Computed values

the reaction ScCl3* + Al* → ScCl2* + AlCl* on Al/Sc-terminated Al3Sc(111) precovered with 16.4 Al per nm², 1.16 nm² cell by RPBE//rev-vdW-DF2 (remark: the surface itself rearranges; the layer rearranges into a lower form than its reference; an adsorbed state may be short-lived) -> activation barrier from the separately adsorbed reactants 0.82 eV
dissociation of C<sub>2</sub>Cl<sub>4</sub> into CCl<sub>2</sub>CCl and Cl in the gas phase, parent molecule: tetrachloroethylene by PBE0-D3(BJ)//ωB97X-D3(BJ) (remark: not checked against measurements) -> bond dissociation energy at 0 K 3.77 eV
bond scission in a free Ir(CO)<sub>3</sub> molecule to form Ir(CO)<sub>2</sub> and CO by ωB97M-V//ωB97X-D3(BJ) (remark: not checked against measurements) -> bond dissociation energy at 0 K 1.20 eV
an isolated pair of neutral He and Y atoms, lowest electronic state found, classical scattering by the repulsive part of the potential, by centre-of-mass energy by scalar-relativistic CCSD(T) (remark: not checked against measurements) -> momentum-transfer cross section (at 100 eV) 1.68 Å², momentum-transfer cross section (at 300 eV) 0.815 Å², momentum-transfer cross section (at 1000 eV) 0.307 Å², momentum-transfer cross section (at 3000 eV) 0.105 Å²
V_O–S complex near the a-SiO<sub>2</sub>/a-InGaZnO<sub>4</sub> interface, model 2, 3.2 Å deep in a-InGaZnO<sub>4</sub>, measured from interface 1 by r2SCAN (remark: one site in one model; a nearby site is lower; a lower state of another sort isn't counted; a lower structure may be missing; not checked against measurements) -> passivation reaction energy (negative if exothermic) exchanging atoms with orthorhombic S8 (Fermi level at mid-gap of amorphous InGaZnO4) -0.92 eV, passivation reaction energy (negative if exothermic) from H2S, releasing H2 (Fermi level at mid-gap of amorphous InGaZnO4) -0.64 eV
Al<sub>3</sub>Nb (space group I4/mmm), Al_Nb-V_Nb pair, D0₂₂ phase by RPBE + transition-state theory with r²SCAN vibrations (remark: the same calculation in r2SCAN missed its lab check on diffusion in compounds) -> log10 of the defect's own diffusion coefficient in cm²/s at 300 °C (in the basal plane) -38.6
the gas-phase dissociation RuBr2(CO)4 → RuBr(CO)4 + Br by ωB97M-V//ωB97X-D3(BJ) (remark: not checked against measurements) -> bond dissociation energy at 0 K 2.66 eV
the reactant complex of the gas-phase reaction C6H5NH2 + SiF(OSiH3)3 → HF + Si(OSiH3)3(NHC6H5), singlet; second reactant: a molecular model of a fluoride; surface modeled: silica by r²SCAN-D4//ωB97X-D3(BJ) (remark: not checked against measurements) -> enthalpy at 298 K relative to the separated reactants -30.9 kJ/mol
further C atom added to Ir(111) with an existing C coverage of 3.9 atoms nm⁻², periodic surface cell of 1.03 square nanometres by rev-vdW-DF2 (remark: the search may have missed a lower arrangement of the layer) -> shortest bond from adsorbate C to surface Ir 1.95 Å
adsorbed SiCl<sub>3</sub>N(CH<sub>3</sub>)<sub>2</sub> on Si-terminated C54-TiSi<sub>2</sub>(111) by r²SCAN+rVV10//rev-vdW-DF2 (remark: the same calculation in rev-vdW-DF2 missed its lab check) -> adsorption energy (negative if bound) -0.67 eV, formation energy (against CH4(g), NH3(g), SiH4(g), HCl(g) and H2(g)) -1.68 eV
interstitial oxygen in amorphous indium zinc oxide (In:Zn = 1:5), at a site where it rests at charge 0 as a peroxide ion, with O bonded to Zn at 1.96 Å, Zn at 2.01 Å, Zn at 2.17 Å, and O bonded to Zn at 2.05 Å, In at 2.20 Å, Fermi level at the conduction band minimum, against ½O2 by HSE06 (relaxed in HSE06) (remark: a learned potential made the glass; not checked against measurements, and a related check on crystals missed; one site in one model; a lower form of another sort isn't counted) -> formation energy (charge -1) 0.94 eV
gas-phase dissociative ionization e⁻ + AlMe(SH) → Al(SH) + CH3⁺ + 2 e⁻ by B2GP-PLYP-D3(BJ)//ωB97X-D3(BJ) (remark: not checked against measurements) -> thermochemical threshold energy at 0 K 11.46 eV